Calculated properties

Compound & Space group & Functional & Refraction index & Birefringence \\
\hline
Ag3SI & R3 & r2SCAN, of the electrons alone, at long wavelengths & 2.717 & 0.011 \\